Calculated properties

Task: estimate the harmonic transition-state theory on r²SCAN+rVV10//rev-vdW-DF2 result for cyclo[C(CHCH)CHCHCHCHCH]* → cyclo[C(CHCH)CCHCHCHCH]* + H* on Mo(321) (remark: the same calculation in rev-vdW-DF2 missed its lab check on barriers).
Answer: log10 of the forward rate constant in s⁻¹ at 200 °C 5.6, log10 of the forward rate constant in s⁻¹ at 300 °C 6.9, log10 of the forward rate constant in s⁻¹ at 400 °C 7.8 and log10 of the reverse rate coefficient in s⁻¹ per surface site at 300 °C, for unit coverages of the reacting species 3.7

Task: estimate the scalar-relativistic CCSD(T) result for a pair of neutral Ne and Sc atoms in vacuum (lowest electronic state found, relative to the separate atoms) (remark: not checked against measurements).
Answer: pair interaction energy at an interatomic distance of 1.5 Å 5.919 eV, pair interaction energy at an interatomic distance of 1.6 Å 3.833 eV, pair interaction energy at an interatomic distance of 1.8 Å 1.700 eV, pair interaction energy at an interatomic distance of 2 Å 0.877 eV, pair interaction energy at an interatomic distance of 2.2 Å 0.546 eV and pair interaction energy at an interatomic distance of 2.4 Å 0.359 eV

Q: What does ωB97M-V//PBE0-D3(BJ) give for the gas-phase reaction Li(OEt) → Li(OH) + C2H4 (remark: not checked against measurements)?
A: The Δ‡H at 298 K (one step) is 241.5 kJ mol⁻¹, the ΔG^‡ for one step at 298 K, 1 bar is 239 kJ mol⁻¹, the ΔG^‡ for one step at 500 K, 1 bar is 239 kJ mol⁻¹ and the ΔG^‡ for one step at 700 K, 1 bar is 238 kJ mol⁻¹.

Task: estimate the r2SCAN result for YNiAl (P-62m, No. 189) (r2SCAN structure).
Answer: (ρ₀λ)_a, constant mean free path 17.7 ×10⁻¹⁶ Ω m², resistivity–mean free path product for transport along c, constant-λ approximation 7.73 ×10⁻¹⁶ Ω m² and product of bulk resistivity and electron mean free path ρ0λ (constant λ, conductivity averaged over directions) 12.4 ×10⁻¹⁶ Ω m²

Task: estimate the transition-state theory on r²SCAN+rVV10 result for AlCl3 adsorbed on a full inhibitor layer of (dimethylamino)trimethylsilane (bound by SiMe3(NMe2) + H* → SiC3H9* + C2H7N; 0.7 per nm²) on methyl-functionalized amorphous SiO2 (model of SiOCH) with 2.8 Si-CH3/nm² and 1.4 OH/nm² (1.45 nm² cell, gas at 10 Pa) (remark: not checked against measurements; one patch of a glass that a learned potential made; the slab may have a lower form; with estimated vibrations).
Answer: log10 of the equilibrium fractional coverage by the intact molecule at 250 °C, ignoring reactions -2.7

Q: What does ωB97M-V//ωB97X-D3(BJ) give for the gas-phase dissociation MgH(OMe)⁺ → Mg(OMe)⁺ + H (remark: not checked against measurements)?
A: The fragmentation energy at 0 K is 1.25 eV.

Task: estimate the r2SCAN result for a regular Hf-O bond near the interface of monoclinic HfO2(001) on amorphous SiO2 (0.3 Å into the monoclinic HfO2 from interface 1, total charge 0, reaction: Hf-O + H2 → Hf-H + H-O) (remark: one path at one site in one model; not checked against measurements).
Answer: forward reaction barrier 1.68 eV, ETS − EFS 0.54 eV and energy difference between final and initial states, E_f − Ei 1.15 eV

Task: estimate the r²SCAN-D4//ωB97X-D3(BJ) result for the reactant complex of the gas-phase protolysis ScCl3 + HCOOH → Sc(HCOO)Cl2 + HCl (singlet) (remark: not checked against measurements).
Answer: enthalpy at 298 K with respect to the infinitely separated reactants -154.2 kJ mol⁻¹

Task: estimate the optB88-vdW//rev-vdW-DF2 result for SiI3CH3* -> SiI2CH3* + I* on PtSi(011) with Si termination, in the b < a < c setting (remark: not checked against measurements).
Answer: reaction energy with each species adsorbed separately -1.55 eV

Q: What does r2SCAN give for rs-AlN with 18.8% Zr and 6.25% charge-compensating vacancies on the cation sites (stress-free, one quasi-random Al36Zr9N48 cell) (remark: the same calculation in r2SCAN+rVV10 missed its lab check)?
A: The relative energy with respect to the wurtzite phase is 219.2 meV per formula unit.

Task: estimate the CCSD(T)//ωB97X-D3(BJ) result for the electron-attachment-induced cleavage of vapor-phase BH3(AsH3) into neutral BH2(AsH3) and the atomic hydrogen anion (remark: not checked against measurements).
Answer: thermochemical reaction threshold ΔE(0 K) 3.32 eV

Q: What does r²SCAN (VASP) give for S on C's site at the single Shockley stacking fault (3,1) on (0001) in SiC (P63mc) (4H polytype, Zhdanov numbers counted towards the Si face, charge 0) (remark: not checked against measurements; a lower structure may be missing)?
A: The segregation energy E_seg from a hexagonal site in the bulk to the site nearest the stacking-fault plane (negative values indicate attraction) is -0.071 eV and the segregation energy E_seg for the most favorable site near the fault (referenced to the hexagonal site in the bulk, negative values indicate attraction) is -0.410 eV.

Task: estimate the rev-vdW-DF2 result for the reaction Ti(N(CH3)2)2Cp(NH)* + H* → Ti(N(CH3)2)Cp(NH)* + HN(CH3)2* on N/Ti-terminated TiN(100) (remark: this method puts whole depositions too far uphill).
Answer: reaction energy with each species adsorbed separately -1.32 eV

Task: estimate the rev-vdW-DF2 result for the Ru(OH)/Ru(0001) adsorption system.
Answer: net Bader charge of the adsorbate -0.07 e, work function shift on adsorption at 1 adsorbate per 1.02 nm² -0.06 eV and wavenumber of the stiffest harmonic adsorbate mode 3646 1/cm

Q: What does LDA give for anatase TiO2:Al (2 Al replacing Ti, 1 O vacancy, 12-formula-unit cell) (lowest arrangement found, stress-free) (remark: the same calculation in r2SCAN+rVV10 missed its lab check; these methods wrongly put other TiO2 phases below rutile)?
A: The energy relative to rutile is -40.9 meV per formula unit.

Task: estimate the transition-state theory on optB88-vdW//r²SCAN+rVV10 (no better than guessing on published processes) result for the initial uptake of MoO2Br2 with no inhibitor on pristine TiN(100) against an amorphous Al2O3 surface carrying 7.2 OH groups per nm² (precursor at 10 Pa) (remark: r2SCAN+rVV10 missed its lab check on sticking probabilities; first steps on ideal surfaces, not a film's selectivity; one patch of a glass that a learned potential made; the slab has a lower form; this approach missed its lab check on selectivity; uptake on TiN(100) may be too high).
Answer: log₁₀ of the uptake-rate ratio of TiN(100) to Al2O3 at 250 °C 0.0, log₁₀ of the uptake-rate ratio of TiN(100) to Al2O3 at 400 °C 0.0 and log₁₀ of the uptake-rate ratio of TiN(100) to Al2O3 at 550 °C 0.1